First-principles data

Mg₄CdTe₅(101̄0) surface in No. 156 by r2SCAN+rVV10 → specific surface energy 0.4 J m⁻²